DFT results

MnFeAuC [P2/m]; PBEsol; Mn2AuC–Fe2AuC mixing energy (R-3m endmembers as reference) -5.714 meV per atom; Poisson's ratio ν_H in the Hill approximation 0.319; longitudinal wave speed c_L in a polycrystal 5.152 km/s; transverse sound velocity v_t of the polycrystalline aggregate 2.654 km/s; elastic-constant Debye temperature T_D 393.4 K